Calculated properties

At the MEAM (force field) level, Fe2CoNi (space group P4/mmm, No. 123) (remark: doubtful: the cell is unstable against strain in DFT) shows a shear modulus (Hill average) of 57.41 GPa, a Young's modulus (Hill average) of 156.9 GPa, an elastic constant C11 of 211.6 GPa, an elastic constant C12 of 191.9 GPa, an elastic constant C13 of 183.5 GPa and an elastic constant C33 of 226.5 GPa.
At the DFT (PBEsol) level, HfTiO4 (space group C2/m) shows a volume of 12.7 Å³/atom.